Computed values

In7PAs5Sb (space group #160); DFT (PBEsol); shear modulus (Hill average): 25.33 GPa; Young's modulus (Hill average): 65.79 GPa; elastic constant C11: 92.82 GPa; elastic constant C12: 38.07 GPa; elastic constant C13: 31.68 GPa; elastic constant C33: 101.2 GPa
LiHfIrGe (space group F-43m); PET-MAD-S 1.6+D3(BJ) (machine-learned potential); shear modulus (Hill average): 57.59 GPa; Young's modulus (Hill average): 154.2 GPa; elastic constant C11: 198.8 GPa; elastic constant C12: 139.6 GPa; elastic constant C44: 89.73 GPa; Poisson's ratio (Hill average): 0.339
Cs2SrZn2S4 (space group #12); DFT (PBEsol); shear modulus (Hill average): 17.70 GPa; Young's modulus (Hill average): 43.93 GPa; highest zone-centre vibration of the computed cell: 315.5 cm⁻¹; Poisson's ratio (Hill average): 0.241; longitudinal speed of sound in a polycrystal: 3.521 km/s; transverse speed of sound in a polycrystal: 2.058 km/s
W4Al3 (space group #139); PET-OMat-S (machine-learned potential); shear modulus (Hill average): 90.58 GPa; Young's modulus (Hill average): 235.3 GPa; elastic constant C11: 271.1 GPa; elastic constant C12: 175.2 GPa; elastic constant C13: 146.4 GPa; elastic constant C33: 276.2 GPa
Ca2SrO3 (space group #164); PET-OMAD-S (machine-learned potential); shear modulus (Hill average): 69.89 GPa; Young's modulus (Hill average): 170.9 GPa; elastic constant C11: 191.2 GPa; elastic constant C12: 57.10 GPa; elastic constant C13: 57.29 GPa; elastic constant C33: 198.8 GPa
BaTl2Te4 (space group #125); DFT (PBEsol); shear modulus (Hill average): 8.18 GPa; Young's modulus (Hill average): 21.71 GPa; elastic constant C11: 35.28 GPa; elastic constant C12: 14.72 GPa; elastic constant C13: 12.22 GPa; elastic constant C33: 39.12 GPa
Sc2GaP (space group Cmcm); PET-OMat-S (machine-learned potential); shear modulus (Hill average): 42.01 GPa; Young's modulus (Hill average): 107.8 GPa; Poisson's ratio (Hill average): 0.282; longitudinal speed of sound in a polycrystal: 5.853 km/s; transverse speed of sound in a polycrystal: 3.223 km/s; elastic Debye temperature: 396.9 K
anti-Ruddlesden–Popper Ca4As2O (space group #139); PET-OMAD-S (machine-learned potential); shear modulus (Hill average): 42.78 GPa; Young's modulus (Hill average): 103.3 GPa; elastic constant C11: 127.7 GPa; elastic constant C12: 25.64 GPa; elastic constant C13: 28.39 GPa; elastic constant C33: 111.0 GPa